| Crystal | Symmetry | Method | Result | measured |
|---|---|---|---|---|
| orthorhombic copper dialuminide | Cmce | r²SCAN+rVV10 | formation energy -0.2 eV per atom | CuAl2 (θ, I4/mcm): formation enthalpy -40.2 kJ/mol |
| hexagonal Zn3Ag | P63/mmc | DFT (r2SCAN) | density 8.54 g/cm³; energy above competing phases 8 meV/atom; cohesive energy 1.85 eV/atom; states at Fermi level 0.21 per eV per atom | - |
| tetragonal Mg4Te3I2 | I-4m2 | r²SCAN+rVV10 | shear modulus 9 GPa; Young's modulus 24 GPa | - |
| tetragonal Ga2Zn2BaN4 | P42/m | hybrid DFT (HSE06) | calculated band gap 2.1 eV | - |